Simulation summary

Y8P3NS3 (R-3m, No. 166); r2SCAN (remark: metallic, and in good metals electrons carry most of the heat); Pugh ratio (K/G): 1.51; speed of longitudinal sound waves: 6.12 km/s; vt: 3.63 km/s; average speed of sound: 4.02 km/s; Debye temp.: 424 K; minimum phonon thermal conductivity: 0.94 W m-1 K-1